First-principles data

[r2SCAN ΔSCF on r2SCAN+rVV10 geometries] bare RuAl(110), surface Ru atom (bonded to H, 6 Al and 4 Ru; level with the adsorbate-free surface's top heavy atom) beside intact adsorbed SiMe3(NMe2), coverage 1.00 per nm² (remark: its lab check passed, but had no case like this): core-level Ru 3d5/2 binding-energy shift (relative to the substrate's own line) = -0.07 eV, initial-state part of the Ru 3d5/2 shift (relative to the substrate's own line) = 0.04 eV, final-state (screening) part of the Ru 3d5/2 shift (relative to the substrate's own line) = -0.11 eV